| crystal | space group | system | theory | remark | result |
|---|---|---|---|---|---|
| alpha-cristobalite SiO2 (101) surface carrying 4.9 × 10¹⁴ single silanols/cm² | - | band of the C-C stretch of CH bonded to two C (mixed with the bend of CH bonded to two C; skeletal bend at Si bonded to C and three O; the 3rd highest in wavenumber of 4 such; one mode per cell) at the reacting site after the step O-H* + SiPh(OMe)3 → O-SiPh(OMe)2* + MeOH, 1.6 nm² surface cell | rev-vdW-DF2 | the product may have lower forms | avg. bond length (stretching bonds) 1.405 Å |
| ZnInGaO4 | R3m | Sr-on-Zn substitution | DD-RSH-CAM | this charge state isn't settled | dNN(Sr–O) at q = +2 2.22 Å; displacement of Sr from the lattice site in charge state +2 0.90 Å; dNN(Sr–O) at q = +1 2.26 Å; displacement of Sr from the lattice site in charge state +1 0.09 Å; dNN(Sr–O) at q = 0 2.25 Å; displacement of Sr from the lattice site in charge state 0 0.08 Å |